First-principles data

At the r2SCAN+rVV10 level, a free-standing (001) slab of polar orthorhombic (Pca21) ZrO$_{2}$ with 6 cation layers (P along c, 1×2 supercell, 2 × (OH⁻ on the P+ face, H⁺ on the P− face), 1 Nb_Zr and 1 N_O per 53 Å² cell, dopants in the central layers) (remark: not checked against measurements) shows a mean CN_eff(Nb) of 5.5, an average bond length d$_{avg}$ at the Nb site of 2.022 Å, a mean Bader charge q$_{B}$ of niobium of 2.75 e, a mean number of cations bound to N of 4, an average bond length d$_{avg}$ at the N site of 2.170 Å and a mean Bader charge q$_{B}$ of nitrogen of -1.56 e.